First-principles data

Compound & Space group & System & Functional & Remark & Result \\
\hline
ScAl$_{2}$InO$_{6}$ & R3 & - & PBEsol & - & direction-averaged optical dielectric constant 4.214; zero-frequency electronic refractive index (directional average) 2.053; birefringence n$_{∥}$ − n$_{⊥}$ relative to the optic axis -0.071 \\
Sb2STe2 & R3m & neutral S-on-Sb antisite (3-fold site), 35-atom cell, from the pure elements & vdW-DF-cx & doubtful: it includes the strain energy of another functional's geometry & energy of formation 1.68 eV \\